With DFT-HSE06, we obtain for CsRbAuP in Ama2 a mean atomic volume of 34 Å³ per atom.
Calculations on Mn3Ir3Co3Pb2Si in Imm2 with DFT-HSE06 yield a mean atomic volume of 15 Å³ per atom.
With MACE-MPA-0 (machine-learned potential), we obtain for KCoCl3 in P63/mmc a mean atomic volume of 25 Å³ per atom.
Calculations on Zr6C3N in C2 with DFT-r2SCAN yield a mean atomic volume of 15 Å³ per atom.
With DFT-r2SCAN, we obtain for YScCTe in P63mc a mean atomic volume of 20 Å³ per atom.
Calculations on HfZr2C3 in I4/mmm with DFT-PBEsol yield a mean atomic volume of 13 Å³ per atom.
With MACE-MPA-0+D3(BJ) (machine-learned potential), we obtain for CsRbCaH4 in Cmcm a mean atomic volume of 21 Å³ per atom.
Calculations on Hf8NbC6 in C2/m with PET-OMAD-S (machine-learned potential) yield a mean atomic volume of 14 Å³ per atom.